{"compound": "reaction Ni(PF3)4(g) + SiH3CH3(g) → NiSi(s) + 4 PF3(g) + H2(g) + CH4(g)", "method": "r2SCAN+rVV10//rev-vdW-DF2", "remark": "this method missed its lab check, putting depositions too far uphill", "ΔG at 200 °C with each gas at 1 bar [eV]": -1.74, "ΔG at 300 °C with each gas at 1 bar [eV]": -2.31, "ΔG at 400 °C with each gas at 1 bar [eV]": -2.87}